Computed values

crystal; case; theory; shortest Al-Mo distance [Å]; Bader charge of the Al solute [e]; expansion normal to the boundary, relative to the clean one [Å]
Al at the Σ13(431)[-111] symmetric tilt GB in bcc Mo; substitutional at Mo site, 0.99 solute atoms/nm²; r2SCAN; 2.53; 1.03; -0.02